Simulation summary

Q: What does r²SCAN give for diffusion of iron atoms along the Σ9 coincidence-site-lattice symmetric tilt boundary (221)[1$\bar{1}$0] in fcc copper (remark: this method missed its lab check)?
A: The E(substitutional Fe) − E(most stable Fe state there) is 0.00 eV, the E(Fe_Cu + V_Cu pair) − E(most stable Fe state there) is 0.54 eV and the interstitial or interstitialcy Fe defect energy, with the most stable Fe state there as zero is 0.95 eV.